Simulation summary

PbGe2O6 in P-31m
functional: QSGW
least direct gap by QSGW: 3.43 eV